DFT results

When the (1 0 0) Au8Zn2Sn surface in C2/m, #12 (film thickness 14.1 Å) is calculated with vdW-DF-cx, the DOS within ~0.2 eV of EF is 0.277 states/eV per atom.

When a Cu-for-Zn substitution in CoPtZn2 in Fm-3m, #225 (1 of 16 replaced) is calculated with r²SCAN, the DOS within ~0.4 eV of EF is 0.451 states/eV per atom.

When La8Si5As in I-4 is calculated with r2SCAN+SOC, the DOS within ~0.4 eV of EF is 0.623 states/eV per atom.

When a Be-for-Si substitution in rutile-type SiO2 (1 of 16 replaced) is calculated with MN15, the theoretical occupied-unoccupied gap is 0.000 eV.